Calculated properties

HSE06 hybrid DFT run on orthorhombic BNbW (Cmcm), (001) surface plane, 7.9 Å thick film (remark: doubtful: it includes the strain energy of another functional's geometry) finished: surface energy per unit area = 4.1 J/m^2
AM05 run on tetragonal GaPtZr₄ (P4/mcc), (101) surface plane, 6.3 Å thick film (remark: doubtful: it includes the strain energy of another functional's geometry) finished: surface energy per unit area = 2.0 J/m^2
HISS run on tetragonal Au₄Cu₄Ge (I4/mmm), gallium-on-gold substitution, sublattice concentration 1/12 finished: density of electronic states g(E) within roughly 0.4 eV on either side of the Fermi level = 0.234 states/eV per atom
r2SCAN meta-GGA run on monoclinic Al₄As₃InP₂ (Cm), neutral phosphorus vacancy (next to 2 Al and 2 In), 30-atom host supercell, chemical potentials taken from the elemental phases finished: formation energy = 3.7 eV
M05 run on trigonal As₃GaIn₇P₅ (P3m1), neutral phosphorus vacancy (site 3 of 5), 48 atoms/cell (remark: doubtful) finished: calculated largest energy gap near the Fermi level = 0.323 eV, M_tot per cell = 1 μB
r2SCAN-L run on orthorhombic GaLa₂Ni₂ (Cmmm), (110) surface plane, 11.3 Å thick film finished: workfunction = 2.5 eV
MS2 run on Ba2Mg6Sn3 (P31m), Ca substituting for Mg (7-fold site), 1 in 18 finished: density of electronic states g(E) within roughly 0.4 eV on either side of the Fermi level = 0.367 states/eV per atom
HSE06 hybrid DFT run on trigonal Ag₂CaS₂ (P3̄m1), zinc-on-silver substitution, sublattice concentration 1/18 finished: energy of substitution = 0.5 eV